Calculated properties

| formula | symmetry | case | functional | remark | r²SCAN co-adsorption energy of adjacent CH4 fragments [eV] |
|---|---|---|---|---|---|
| CeNiIn2 | Cmcm | (021) surface | DFT (r2SCAN) | on (021), C next to In, H to Ce and In | 0.35 |
| (201)-oriented CoInTe2 surface | C2 | - | DFT (r2SCAN) | on (201), next to Co | 1.55 |
| (111)-oriented LuCu4Ag surface | F-43m | - | DFT (r2SCAN) | on the Lu side of (111), C next to Lu, H to Cu | 0.19 |
| (11-21)-oriented ScPtIn surface | P-62m | - | DFT (r2SCAN) | on the ScPt side of (11−21), nearest to Pt and Sc | 0.42 |
| Li8GeO6 | P63cm | (10-10) surface | DFT (r2SCAN) | on (10−10), C next to Li, H to O | 0.51 |
| (100)-oriented Ru2GaAs surface | P21 | - | DFT (r2SCAN) | on (100), next to Ru | 0.39 |
| (110)-oriented Pd16Se7 surface | I-43m | - | DFT (r2SCAN) | on the Pd side of (110), nearest to Pd | 0.67 |
| (011)-oriented TaNbSi surface | Fmmm | - | DFT (r2SCAN) | on (011), C next to Ta, H to Nb and Ta | -1.03 |
| (01-11)-oriented CaZn2N2 surface | P-3m1 | - | DFT (r2SCAN) | on (01−11), C next to Ca, H to N | 0.58 |
| (11-20)-oriented InTa4Se8 surface | R3m | - | DFT (r2SCAN) | on (11−20), next to Ta | 0.22 |
| Sc2Nb3Al2Si2 | Pnma | (101) surface | DFT (r2SCAN) | on (101), C next to Nb and Sc, H to Al and Nb | -0.63 |
| (20-1)-oriented Tm2RhGe2 surface | C2/m | - | DFT (r2SCAN) | on (20−1), nearest to Rh and Tm | 0.09 |